DFT results

ordered Al0.5In0.5P0.75Sb0.25 in #25
functional: rSCAN
remark: doubtful: it includes the strain energy of another functional's geometry
formation energy referenced to the Pmm2 phases of In4P3Sb and Al4P3Sb: 16.58 meV/atom

Sr2ZnO2Br2 in #12
functional: r2SCAN
calculated E_g (direct): 4.423 eV

AgGaSTe in I212121
functional: HSE06
ΔH_f: -0.48 eV/atom

TaZrC2 in #59
functional: GAM
remark: doubtful: it includes the strain energy of another functional's geometry
ΔH_f: -0.17 eV/atom

ordered In0.25Ga0.5Al0.25Sb in #111
functional: r2SCAN
ρ: 5.227 g/cc
mean nearest-neighbor separation: 2.691 Å
cell length a: 6.244 Å
lattice parameter c: 6.259 Å
Sb-site bond length averaged over the 4 nearest neighbours: 2.707 Å

NbCo3 in #69
functional: HSE06
calculated VBM–CBM gap: 0.00 eV

GeZr2C3 in P3m1
functional: r2SCAN-L
volume per atom: 15.1 Å3/atom

Cu2GaBS4 in #82, +4.5% uniaxial strain along [100], other dimensions held
functional: LC-ωPBE
remark: without LO-TO splitting
top zone-centre optical mode: 676 cm-1

CsAu2PSe4 in I222, at 1.5 GPa
functional: HSE06
cell length a: 6.375 Å
cell length b: 8.291 Å
lattice parameter c: 8.971 Å
ρ: 6.119 g/cc
mean nearest-neighbor separation: 2.454 Å
Cs-site bond length averaged over the 8 nearest neighbours: 3.666 Å

CsSrH2F in #123
functional: HSE06
calculated VBM–CBM gap: 3.79 eV

K2AcSbSe4 in #10
functional: r2SCAN
directionally averaged hole effective mass (harmonic mean): 0.921 m_0

Ir2ZnZr in #139
functional: LDA
density of states within about 0.4 eV of the Fermi energy: 0.260 states/eV per atom

ordered LaSBr0.5I0.5 in #25
functional: rVV10
remark: doubtful: it relaxed to a cell whose proportions differ from the given one's by over 8%
ΔH_f: -2.23 eV/atom

BaCoCu2O4 in #123
functional: r2SCAN
volume per atom: 14.8 Å3/atom

Ag4Zn2Ga in #65
functional: r2SCAN
ρ: 8.812 g/cc
mean nearest-neighbor separation: 2.703 Å
Ga-site bond length averaged over the 12 nearest neighbours: 2.796 Å

Ti4C2AsP in P-6m2
functional: SCAN
density of states within about 0.2 eV of the Fermi energy: 0.604 states/eV per atom